{"formula": "MgHf5TiNbCo7Sb8", "sg": "R3m", "xc": "r²SCAN", "net spin moment [μB per atom]": 0.0}
{"formula": "HfW2O8", "sg": "P213", "xc": "r²SCAN+U", "ΔHf [eV per atom]": -2.6}
{"formula": "BaAu2Bi2", "sg": "I4/mmm", "xc": "r²SCAN+rVV10, from the Fermi surface", "directionally averaged Drude plasma energy [eV]": 5.57}
{"formula": "Ge5As4P25", "sg": "P-1", "case": "gap: HSE06, wavelength: 589, thickness: 500", "xc": "r²SCAN+rVV10 with independent particles and HSE06's gap, where absorption reaches 1 per μm", "optical absorption edge taken at α = 1 μm⁻¹ [eV]": 0.90}